Computed values

Calculations on Bi4SOSe2Cl4 in Cm (+4.5% uniaxial strain along [001], other dimensions held) with DD-RSH-CAM yield a calculated energy band gap of 2.46 eV.

With r2SCAN, we obtain for rhombohedral Cd4BeTe5 in R3m (+2% uniaxial strain along [0001]) a calculated energy band gap of 1.26 eV.

With PBEsol, we obtain for Cu3Ni4Ge2 in P-3m1 a formation enthalpy of -0.19 eV/atom.

Calculations on orthorhombic NbVO5 in Ama2 with r2SCAN+D3(BJ)-ATM (remark: without LO-TO splitting) yield a highest Γ-point phonon frequency of 1058 cm^-1.

With optPBE-vdW, we obtain for orthorhombic Zn2CdSe3 in I2_12_12_1 a volume per atom of 23.3 Å³/atom.

Calculations on trigonal TiAg in P-3m1 (2 + 2 superlattice) with r2SCAN yield an electron-phonon resistivity at 300 K of 113.5 μΩ·cm.

Calculations on In5Si in P2/m with r2SCAN yield a unit-cell parameter a of 5.154 Å, a unit-cell edge length b of 3.556 Å, a lattice parameter c of 8.530 Å, a ρ_calc of 6.711 g/cc, a ⟨d_NN⟩ of 3.031 Å and an avg. distance from Si to its 8 NNs of 2.996 Å.

Calculations on rhombohedral ordered Cd0.5Zn0.5S0.75Te0.25 in R3m (-3% biaxial strain in the (0001) plane) with r2SCAN+D4 yield an elastic strain energy of 14.82 meV atom⁻¹ and a mean biaxial stress (tension positive) of -3.362 GPa.